DFT results

Compound & Symmetry & Method & Volume [Å³/atom] \\
\hline
orthorhombic AgAu$_{2}$In & F222 & PBEsol & 18 \\
cubic CdZnGa$_{4}$O$_{8}$ & F$\bar{4}$3m & LDA & 11 \\
trigonal ordered In$_{0.5}$Al$_{0.5}$P & P3m1 & PBE & 23 \\
rhombohedral TaNb$_{2}$N$_{3}$ & R32 & PBE & 11 \\